| compound | symmetry | functional | remark | result |
|---|---|---|---|---|
| quadruple perovskite Cu$_{3}$Fe$_{4}$O$_{12}$Tm | - | Meep, on r2SCAN | - | extinction ratio of the wire grid at 193 nm 11.2 dB; WGP transmittance at 193 nm 39 % |
| Si$_2$Te | Cmcm, #63 | Boltzmann equation in r2SCAN+rVV10 | without scattering by electrons | r2SCAN Boltzmann-transport lattice thermal conductivity anisotropy (highest/lowest direction) at room temperature 19.48; 300 K lattice thermal conductivity (LTC) in the lowest-κ direction from r2SCAN Boltzmann transport calculations 1.29 W/m-K; κ$_l$,avg (300 K, phonon BTE, r2SCAN) 14.57 W/m-K; average κ$_{lat}$ (r2SCAN+vdW, 300 K, grain size 20 nm) 5 W/m-K |